[r2SCAN+rVV10] Be₃SiAs₂Te₂ (P4̄m2), temperature: 300, grain: 100: lattice thermal conductivity along c at 300 K by the Boltzmann equation in r2SCAN = 42.86 W/(m K)
[r2SCAN+rVV10] BiInSnGeTe₆ (R3), temperature: 300: lattice thermal conductivity along c at 300 K by the Boltzmann equation in r2SCAN = 0.73 W/(m K)
[r2SCAN meta-GGA] MgPtTeO6 (P42nm), temperature: 300: lattice thermal conductivity along c at 300 K by the Boltzmann equation in r2SCAN = 34.91 W/(m K)
[r2SCAN meta-GGA] In₂GeS (I4̄2d), temperature: 300: lattice thermal conductivity along c at 300 K by the Boltzmann equation in r2SCAN = 7.78 W/(m K)